Within HSE06 on r2SCAN geometries, interstitial Zn in amorphous Si3N4 (charge +2, Fermi level at mid-gap, mean over cells' lowest sites) (remark: not checked against measurements; a learned potential made the glass; the guest binds to a flaw of the glass in some cells) is found to have a solution energy relative to an isolated Zn atom of -0.03 eV.

Within r2SCAN, an extra Na atom in amorphous InGaZnO4 (charge +1, Fermi level at mid-gap, mean over cells' lowest sites) (remark: not checked against measurements; a learned potential made the glass) is found to have an E_sol (ref. bulk Na) of -2.79 eV and a solution energy relative to an isolated Na atom of -3.87 eV.

Within r2SCAN, H trapped at a vacancy of Si in IrSi (Pnma) (H next to 2 Ir, including the vacancy's formation, H taken from H2 gas, removed Si referred to the pure element) (remark: not checked against measurements) is found to have a heat of solution without zero-point correction of 2.95 eV and a dissolution energy including zero-point vibrational energy of 3.01 eV.

Within r2SCAN+rVV10 on rescaled r2SCAN geometries, N bound to the Ru vacancy in tetragonal Ru2Al3 (I4/mmm, tetragonal) (N next to 5 Al, including the vacancy's formation, N taken from NH3 with release of H2, removed Ru referred to the pure element) (remark: not checked against measurements) is found to have a heat of solution without zero-point correction of 2.86 eV and a zero-point-corrected dissolution energy (zero-point term from r²SCAN) of 2.45 eV.

Within PBEsol on r2SCAN geometries, an extra Hf atom in amorphous Ti42C17N41 (relaxed from the largest voids, mean over sites) (remark: not checked against measurements; a learned potential made the glass) is found to have an E_sol (ref. bulk Hf) of -2.42 eV.

interstitial Sb in amorphous TaN (relaxed from the largest voids, mean over sites) was studied in r2SCAN (remark: not checked against measurements; a learned potential made the glass), where its E_sol (ref. bulk Sb) equals 1.87 eV.

Within r2SCAN+rVV10, one H2 molecule in methyl-terminated OSG (SiCOH) with Me/Si ≈ 0.33 (Si30C10O55H30 cell) (at one cell's lowest site, centred 3.01 Å from the nearest atom of the undisturbed glass, closest contact H to O 2.67 Å) (remark: not checked against measurements; the glass is a bond-switching model) is found to have an E(host + dissolved gas) − E(host) − E(free gas) of -0.11 eV and a zero-point vibrational energy (ZPVE) correction to the solution energy of 0.05 eV.

One H2 molecule in amorphous HfSiO4 (at one cell's lowest site, centred 3.12 Å from the nearest atom of the undisturbed glass, closest contact H to O 2.76 Å) was studied in rev-vdW-DF2 on r2SCAN+rVV10 geometries (remark: not checked against measurements; a learned potential made the glass), where its E(host + dissolved gas) − E(host) − E(free gas) equals -0.17 eV.

a single Cu impurity atom in glassy SiOₓ with x = 1.75 (charge -1, Fermi level at mid-gap, mean over cells' lowest sites) was studied in PBEsol on r2SCAN geometries (remark: not checked against measurements; the glass is a bond-switching model), where its E_sol (ref. bulk Cu) equals 3.73 eV and its solution energy relative to an isolated Cu atom equals -0.34 eV.

Si on Ta's site in Ta2C (P-3m1) (rich limits set by the pure elements or spontaneous vacancies, ignoring other compounds) was studied in PBEsol on r2SCAN geometries (remark: not checked against measurements), where its solution energy of Si under Ta-rich conditions, relative to bulk Si equals 2.77 eV and its solution energy of Si under C-rich conditions, relative to bulk Si equals 1.77 eV.

Within r2SCAN+rVV10 on r2SCAN geometries, an extra Ru atom in amorphous SiOₓ with x = 1.5 (charge +2, Fermi level at mid-gap, mean over cells' lowest sites) (remark: not checked against measurements; the glass is a bond-switching model; the glass settled further in some cells) is found to have an E_sol (ref. bulk Ru) of 4.48 eV and a solution energy relative to an isolated Ru atom of -2.19 eV.

The O interstitial in cubic CoAl (Pm-3m, cubic) (most stable site, O next to 2 Co and 4 Al, O taken from O2 gas) was studied in r2SCAN (remark: not checked against measurements; run without spin, though r2SCAN would give the crystal moments), where its heat of solution without zero-point correction equals 0.15 eV and its dissolution energy including zero-point vibrational energy equals 0.17 eV.

An Al substitutional on N in trigonal V2N (P-31m, trigonal) (the lowest of the inequivalent sites) was studied in r2SCAN (remark: not checked against measurements), where its defect formation energy of dissolved Al, chemical potentials set by bulk Al and N2 equals 7.23 eV.

Within r2SCAN+rVV10 on rescaled r2SCAN geometries, Br bound to a monovacancy in hexagonal Ru (P6_3/mmc, hexagonal) (Br next to 12 Ru, including the vacancy's formation, Br taken from Br2 gas) (remark: not checked against measurements) is found to have a heat of solution without zero-point correction of 3.91 eV and a zero-point-corrected dissolution energy (zero-point term from r²SCAN) of 3.92 eV.

Within r2SCAN+rVV10 on rescaled r2SCAN geometries, F bound to the O vacancy in tetragonal IrO2 (P4_2/mnm, tetragonal) (F next to 3 Ir and 1 O, including the vacancy's formation, F taken from F2 gas, removed O referred to the pure element) (remark: not checked against measurements) is found to have a heat of solution without zero-point correction of 0.10 eV and a zero-point-corrected dissolution energy (zero-point term from r²SCAN) of 0.14 eV.

One Cl2 molecule in low-density amorphous SiO2 (at one cell's lowest site, centred 3.13 Å from the nearest atom of the undisturbed glass, closest contact Cl to O 3.14 Å) was studied in rev-vdW-DF2 on r2SCAN+rVV10 geometries (remark: not checked against measurements; the glass is a bond-switching model), where its E(host + dissolved gas) − E(host) − E(free gas) equals -0.49 eV.